DFT-PBE predicts that MnCoPt₂Pd₂Ni₂ (space group Pmmm) ((1,1) superlattice) (remark: doubtful: it includes the strain energy of another functional's geometry) has a formation energy per atom of -0.09 eV per atom.
DFT-PBE gives PbSnSSe (space group Pmm2) a K0 of 40 GPa.
DFT-PBEsol gives TiSiS₄ (space group Cmmm) a N(E) within ~0.4 eV of EF of 0.176 states/eV per atom.
DFT-PBE predicts that HfScN₂ (space group P4/mmm) ((1,1) superlattice) has a ρ_calc of 9.034 g/cm3, a mean NN distance of 2.259 Å, a lattice constant a of 3.199 Å, a unit-cell edge length c of 4.517 Å, a Hf–neighbour distance averaged over the 6 closest atoms of 2.261 Å and a Sc–neighbour distance averaged over the 6 closest atoms of 2.261 Å.
DFT-PBE gives MnFe₃Pt₂Ni₂ (space group Amm2) (remark: doubtful: it includes the strain energy of another functional's geometry) a formation energy per atom of -0.09 eV per atom.
DFT-PBEsol predicts that In2AlGaN4 (space group Cm) (1 + 1 superlattice) has a calculated band-gap energy of 0.84 eV.
PET-OMat-S (machine-learned potential) gives stannite Cu₂MnSnSe₄ (space group I4̄2m) a mean atomic volume of 24.2 Å³/atom.
PET-OMat-S (machine-learned potential) gives Al₃Ga₃As₂Sb₄ (space group Pm) ((1,1) superlattice) a K0 of 50 GPa.
DFT-PBEsol gives HfGeZr₂O₈ (space group P1) ((1,1) superlattice) a calculated band-gap energy of 3.88 eV.
revPBE gives ordered Al₀.₅Ga₀.₅P (space group P4̄m2) ((1,1) superlattice) an electron effective mass m* of 0.42 m₀.
DFT-PBEsol gives PtRuNi₂Si₄ (space group Pm) a formation energy per atom of -0.62 eV per atom.
DFT-PBE predicts that HfTiBC (space group Pmc21) (1 + 1 superlattice) has a N(E) within ~0.4 eV of EF of 0.303 states/eV per atom.
hybrid DFT (HSE06) gives zinc-blende AlAs (space group F-43m) a calculated band-gap energy of 2.16 eV. Experiment gives AlAs (F-43m) a band gap of 2.16 eV (cubic, indirect).
DFT-PBE predicts that AgCuNiIn (space group P4/mmm) ((2,2) superlattice) has a N(E) within ~0.4 eV of EF of 0.439 states/eV per atom.
PBE+D3(BJ) predicts that a free-standing 2D crystal of TaS₂ (bilayer, one layer rotated by 180°, S at the hollow site) has a WF of 5.93 eV.
optB88-vdW gives MoTeSe (space group R3m) a hole effective mass (harmonic mean over directions) of 1.063 m₀, a shear modulus (VRH average) of 26.34 GPa, a Young's modulus (Voigt–Reuss–Hill average) of 65.78 GPa, a C11 of 137.7 GPa, a C12 of 38.51 GPa and a C13 of 15.38 GPa.